DFT results

gas-phase reaction Ge(OEt)4 → Ge(OH)(OEt)3 + C2H4 by r²SCAN-D4//PBE0-D3(BJ) (remark: not checked against measurements) → enthalpy of activation at 298 K (one step) 236.2 kJ mol⁻¹
gas-phase protolysis Ru(CH3)Cp(CO)2 + HI → RuCpI(CO)2 + CH4 by r²SCAN-D4//ωB97X-D3(BJ) (remark: the same calculation in ωB97M-V missed its lab check on activation energies) → enthalpic barrier at 298 K from infinitely separated reactants along the singlet reaction path 59.4 kJ mol⁻¹
gas-phase oxygen transfer Ru(PhEt) + N2O → RuO(PhEt) + N2, PhEt: ethylbenzene by ωB97M-V//ωB97X-D3(BJ) (ωB97X-V for some structures) (remark: this method missed its lab check on activation energies; a lower saddle may exist) → enthalpic barrier at 298 K from infinitely separated reactants along the singlet reaction path -13.7 kJ mol⁻¹
gas-phase reaction GeEt4 + H2O → GeEt3(OH) + C2H6 by ωB97M-V//PBE0-D3(BJ) (remark: not checked against measurements; the barrier from the reactants' complex may be much higher) → one-step enthalpic barrier at 298 K, measured from the isolated reactants 207.6 kJ mol⁻¹, one-step free-energy barrier at T = 298 K and p = 1 bar, measured from the isolated reactants 252 kJ mol⁻¹, one-step free-energy barrier at T = 500 K and p = 1 bar, measured from the isolated reactants 281 kJ mol⁻¹, one-step free-energy barrier at T = 700 K and p = 1 bar, measured from the isolated reactants 309 kJ mol⁻¹
gas-phase ligand exchange Pt(MeCp)(CH3)3 + Si2H6 → PtH(MeCp)(CH3)2 + CH3SiH2SiH3 by PBE0-D3(BJ)//ωB97X-D3(BJ) (remark: not checked against measurements; part of the path wasn't followed, so the barrier may be higher) → enthalpic barrier at 298 K from infinitely separated reactants along the singlet reaction path 114.9 kJ mol⁻¹
gas-phase protolysis WH2Cp2 + HCl → WHCp2Cl + H2 by r²SCAN-D4//ωB97X-D3(BJ) (remark: the same calculation in ωB97M-V missed its lab check on activation energies) → enthalpic barrier at 298 K from infinitely separated reactants along the singlet reaction path 105.1 kJ mol⁻¹
the gas-phase oxidative addition Ir(acac)(CO)2 + SiH2Cl2 → Ir(SiH2Cl)(acac)Cl(CO)2, acac: acetylacetonate by PW6B95-D3(BJ)//ωB97X-D3(BJ) (remark: the same calculation in ωB97M-V missed its lab check on activation energies; part of the path wasn't followed, so the barrier may be higher) → enthalpic barrier at 298 K from infinitely separated reactants along the singlet reaction path 76.4 kJ mol⁻¹
gas-phase reaction Ru(dmbd)(CO)2 + C6H5OH → RuH(OC6H5)(dmbd)(CO)2, second reactant: a molecular model of a phenolic hydroxyl; surface modeled: an oxidised carbon mask, or a resist; dmbd: 2,3-dimethylbutadiene by PBE0-D3(BJ)//ωB97X-D3(BJ) (remark: not checked against measurements; part of the path wasn't followed, so the barrier may be higher) → enthalpic barrier at 298 K from infinitely separated reactants along the singlet reaction path 75.3 kJ mol⁻¹